Calculated properties

- hydroxylated α-quartz SiO$_{2}$(0001) (9.7 geminal OH/nm²), O atom (bonded to Mo) of intact adsorbed MoOCl4, 0.70 nm⁻² coverage: PBEsol ΔSCF on r2SCAN+rVV10 geometries (remark: its lab check passed, but had no case like this; less sure, as electrons probably drifted into a level that the hole pulls down) binding energy E$_{b}$ of the oxygen 1s level with respect to the vacuum level of the surface without adsorbates (calibrated to one measured line) 538.05 eV, XPS chemical shift of O 1s from the substrate component 0.07 eV